Task: estimate the r2SCAN result for a Ga atom (bonded to 4 O at 1.83 to 1.92 Å) in reduced-density amorphous InGaZnO₄ (ρ = 5.24 g cm⁻³) (sample 7, generated by quenching, no defect introduced) (remark: such values missed their lab check; a learned potential made the glass).
Answer: ⁷¹Ga quadrupole coupling constant (C_Q) 20.2 MHz and quadrupolar asymmetry parameter η_Q 0.62